Calculated properties

freestanding ZrO2 membrane with (-111) faces and 6 cation layers, derived from the monoclinic P21/c polymorph, each face with 2 H2O taken up, 1 Sr-for-Zr substitution plus 1 O vacancy per 44 Å² cell, dopants in the slab center by PBEsol on r2SCAN+rVV10 geometries (remark: not checked against measurements) -> E_sol vs. SrO (rock salt, consumed) and ZrO2 (monoclinic, released) 1.371 eV per Sr